Calculated properties

Q: What does HSE06 give for Bi2Lu2Cs2S in I4/mmm?
A: The N(E) within ~0.4 eV of E_F is 0.216 states/eV per atom.

Q: What does HISS give for ordered Zr2.5Ti0.5GaC in Amm2?
A: The N(E) within ~0.4 eV of E_F is 0.462 states/eV per atom and the E_mix (ref. Ti3GaC and Zr3GaC, both Cmcm) is 29.10 meV per atom.

Q: What does SOGGA11 give for a neutral silver vacancy in Ag2Au10Ca in P-1 (26-atom cell)?
A: The N(E) within ~0.4 eV of E_F is 0.270 states/eV per atom.

Q: What does vdW-DF3-opt1 give for a neutral hafnium vacancy (next to 1 C and 3 N) in Hf2CN in R3m (28-atom cell)?
A: The N(E) within ~0.4 eV of E_F is 0.240 states/eV per atom.

Q: What does HSE06 give for a neutral platinum vacancy in In5PtBa in P4/mmm (28-atom cell)?
A: The N(E) within ~0.4 eV of E_F is 0.349 states/eV per atom.

Q: What does r2SCAN give for NbPdGe in Pnma?
A: The N(E) within ~0.4 eV of E_F is 0.542 states/eV per atom, the isotropic shear modulus μ (Hill approximation) is 65.61 GPa, the VRH Young's modulus is 176.3 GPa, the Poisson's ratio ν_H in the Hill approximation is 0.343, the v_L (polycrystal) is 5.384 km s⁻¹ and the isotropic aggregate V_S is 2.629 km s⁻¹.

Task: estimate the r2SCAN result for ordered Hf0.125Ti0.875N in Cmmm.
Answer: N(E) within ~0.4 eV of E_F 0.415 states/eV per atom

Q: What does r²SCAN+SOC give for a neutral C interstitial in Zr3AlC in Cmcm (30-atom cell)?
A: The N(E) within ~0.4 eV of E_F is 0.578 states/eV per atom.